mBEEF gives Ag2Zn2TeO6 [C2/m, no. 12] a m_e* of 0.45 m₀. optPBE-vdW predicts that PbCuF4 [C2/m, no. 12] has a m_e* of 2.01 m₀.